1. [Mo(NH3)(OH)(H2O)4]2+ (solvent: water), octahedral, spin multiplicity 4: B3LYP-D4/C-PCM with no outer waters O–H bond length of the H with the most positive partial charge 0.973 angstrom, ZPE 394.1 kJ mol⁻¹, CN of Mo 6
2. gaseous Rh(O)H, name: hydridooxorhodium: r²SCAN-D4//ωB97X-D3(BJ) (remark: not checked against measurements; a ground state's spin is unsure) EA_adiab 1.75 eV, anion vertical detachment energy 1.82 eV
3. Ag monomer on monolayer WS2, unreacted adsorbed state: GGA-PBEsol (remark: the same calculation in r2SCAN+rVV10 missed its lab check) adatom binding energy Eb, free-atom reference (positive = bound) 0.67 eV
4. HfO2 (Pca2₁), film orientation (111), biaxial strain -1%, domain state: single, tensor axes: 1 = long axis, 3 = P direction from the fluorite reference: r²SCAN+rVV10 (remark: not checked against measurements) effective d33 of a film clamped by its substrate, along the film normal -2.11 pm/V
5. CF3⁻ formation through loss of neutral SH in DEA to gaseous CF3SH, parent molecule: trifluoromethanethiol: PBE0-D3(BJ)//ωB97X-D3(BJ) (remark: not checked against measurements) 0 K thermochemical threshold energy 1.67 eV
6. bare Pt(111), reaction pyridine → C5H4N* + H* (by C-H scission), 1.07 nm² cell, gas at 10 Pa: transition-state theory on rev-vdW-DF2//r²SCAN+rVV10 (remark: this method missed its lab check on sticking probabilities; assumes that the H is carried off; its electronic state is in doubt) log10 of the net rate per site in s⁻¹ at 150 °C, ignoring competing reactions 4.4, log10 of the net rate per site in s⁻¹ at 250 °C, ignoring competing reactions 4.4, log10 of the net rate per site in s⁻¹ at 350 °C, ignoring competing reactions 4.4, log10 of the net rate per site in s⁻¹ at 450 °C, ignoring competing reactions 4.3
7. amorphous InGaZnO4 of low density (5.24 g/cm³), Ga atom (bonded to 4 O; 3.98 Å from the defect) at interstitial H (charge -1; as a hydroxyl; nearest metals Zn at 2.4 Å, Zn at 2.4 Å, Ga at 2.7 Å, In at 3.0 Å and Zn at 3.4 Å): r2SCAN meta-GGA (remark: not checked against measurements; a learned potential made the glass; metals trap two of the electrons, and in HSE06 such forms are almost never as stable as charge +1; includes a lasting rearrangement of the glass; without the cell's charged background, about 0.2 eV higher per unit of positive charge; with the core hole its sign may differ) initial-state contribution to the Ga 1s binding energy shift from the average over Ga atoms in the defect-free film -0.41 eV, Ga 1s binding energy shift in the initial-state approximation, relative to the same atom without the defect -0.02 eV
8. amorphous In-Ga-Zn oxide (In:Ga:Zn = 1:1:4), O atom (bonded to 1 In, 1 Ga and 2 Zn; to 1 In and 3 Zn without the defect; 2.70 Å from the defect) at an O vacancy (charge +2; the missing O was bonded to 1 In, 1 Ga and 2 Zn; nearest metals Ga at 2.0 Å, Zn at 2.1 Å, Zn at 2.6 Å, In at 2.7 Å and Zn at 3.2 Å): r2SCAN meta-GGA (remark: such values missed their lab check; a learned potential made the glass; includes a lasting rearrangement of the glass) NQCC C_Q for ¹⁷O 3.42 MHz, η (EFG) 0.62
9. diamond cubic elemental silicon, (Bi_{Si} + V_{Si}) complex, net magnetization 1 μB (q = 0), 2 μB (q = -1): HISS (remark: the spin is unsure; may be a broken-symmetry spin state; from an extrapolated curve; such barriers missed their lab check, and real ones can be far lower) ΔEb for hole capture, q = -1 (classical, from potential energy curves along the configuration coordinate) 2.10 eV
10. ZrO2 in the polar orthorhombic Pca2_1 structure with Y replacing 3.12% and Ga replacing 3.12% of the cations, charge-balanced by vacancies on 1.56% of the O sites, fully relaxed, single Zr30YGaO63 SQS: GGA-PBEsol (remark: not checked against measurements) theoretical VBM–CBM gap (counting any defect levels) 3.54 eV
11. amorphous oxide with a metal composition of In:Ga:Zn = 1:1:2, O atom (bonded to 4 Zn at 1.92 to 2.09 Å), defect-free, melt-quenched sample 2: r2SCAN meta-GGA (remark: such values missed their lab check; a learned potential made the glass) NQCC C_Q for ¹⁷O 2.39 MHz, η (EFG) 0.47
12. amorphous oxide with a metal composition of In:Ga:Zn = 1:2:1, O atom (bonded to 2 In, 1 Ga and 1 Zn at 1.91 to 2.49 Å), defect-free, melt-quenched sample 4: LAK on r²SCAN geometries (remark: such values missed their lab check; a learned potential made the glass; the sign means little, as η is near 1) NQCC C_Q for ¹⁷O -2.88 MHz